Calculated properties

- Li3In3CrCl8 (space group C2/m): r²SCAN+U conduction-band effective mass 0.44 mₑ
- potassium hydroxide (space group Cmc2$_1$): r2SCAN conduction-band effective mass 0.47 mₑ